Computed values

We ran RPBE//rev-vdW-DF2 on the reaction CH3OH* → CH3O* + H* on Mo(110) precovered with 10.7 O per nm² (1.12 nm² cell) (remark: the layer has a lower arrangement that the search missed; any barrier to entering the layer is left out) and found that its saddle-point energy with respect to the gaseous reactant is 0.55 eV.